DFT-r2SCAN run on hexagonal zinc(II) oxide (ZnO) in P6_3mc, threading mixed (a+c) dislocation, Burgers vector 1/3⟨11-23⟩, line along [0001], glide plane (1-100), core structure: 5/7 ring, dipole array with cores 18 Å apart (remark: not checked against measurements) finished: core energy for a core radius of one Burgers vector = 1.131 eV/Å, dislocation energy per unit length, including core and elastic contributions = 1.754 eV/Å, elastic energy prefactor Kb²/(4π) of the dislocation line = 0.862 eV/Å, excess volume per unit length, ΔV/L = -5.0 Å³/Å
DFT-r2SCAN run on GaSb in F-43m, 30° Shockley partial, Burgers vector 1/6⟨112⟩, line along ⟨110⟩, glide plane (111), core structure: Ga core: glide set, with its core atoms paired along the line; Sb core: glide set, unreconstructed, dipole array with cores 21 Å apart (remark: not checked against measurements; the cell has little or no gap, so it may not be converged) finished: mean core energy of the Ga and Sb cores for a core radius of one Burgers vector = 0.136 eV/Å, total energy per unit length of dislocation line, E_core + Eel + ESF, Ga/Sb core average = 0.364 eV/Å
DFT-r2SCAN run on cubic gallium(III) arsenide (GaAs) in F-43m, perfect 60° dislocation, Burgers vector 1/2⟨110⟩, line along ⟨110⟩, glide plane (111), core structure: glide set, with a 5/7 ring and a single period, dipole array with cores 20 Å apart (remark: not checked against measurements) finished: mean core energy of the As and Ga cores for a core radius of one Burgers vector = 0.302 eV/Å, E/L (core + elastic), As/Ga core average = 0.955 eV/Å, elastic energy prefactor Kb²/(4π) of the dislocation line = 0.461 eV/Å, dislocation excess volume per unit length (average of As and Ga cores) = 1.5 Å³/Å
DFT-r2SCAN run on InAs in F-43m, Lomer edge dislocation, Burgers vector 1/2⟨110⟩, line along ⟨110⟩, glide plane (001), core structure: 5/7 ring, dipole array with cores 21 Å apart (remark: not checked against measurements; the cell has little or no gap, so it may not be converged; depends a little on where the elastic correction puts the line; the crystal between the cell's cores is strongly sheared) finished: mean core energy of the As and In cores for a core radius of one Burgers vector = 0.210 eV/Å